orthorhombic Mg₆SeTe₅ in #65, under biaxial strain of +0.8% in the (001) plane | DFT (r2SCAN) | volume 25.6 Å³/atom
tetragonal scandium indium nitride (Sc₃InN₄) in #139 | PET-MAD-S 1.6 (machine-learned potential) | volume 11.7 Å³/atom